{"formula": "cubic boron monophosphide", "case": "Na_i, charge +1", "xc": "GGA-PBEsol", "shortest Na–B distance around Na (×4) [Å]": 2.08, "Na–B bond-stretching stiffness for each of the 4 B atoms closest to Na [eV/Å²]": 7.9, "shortest Na–P distance around Na (×6) [Å]": 2.37, "Na–P bond-stretching stiffness for each of the 6 P atoms closest to Na [eV/Å²]": 6.7}